DFT results

Compound; Case; Theory; Remark; Result
4H-SiC; Co diffusing interstitially, +1 charge state, unpaired electrons: 2; RPA+ on r2SCAN's orbitals; this method missed its lab check; migration barrier (within the (0 0 1) plane) 2.05 eV
rock-salt MgO; migration of the N_O–V_O pair, +1 charge state; RPA+ on HSE06's orbitals; this method missed its lab check; migration barrier (in all three dimensions) 2.47 eV